formula & method & remark & thermochemical threshold at 0 K [eV] \\
\hline
gas-phase dissociative electron attachment e⁻ + GeHMeCl2 → GeHCl2 + CH3⁻ & ωB97M-V//ωB97X-D3(BJ) & not checked against measurements & 3.31 \\
gas-phase ion-pair dissociation e⁻ + HCO → CO⁺ + H⁻ + e⁻ & PBE0-D3(BJ)//ωB97X-D3(BJ) & not checked against measurements & 14.26 \\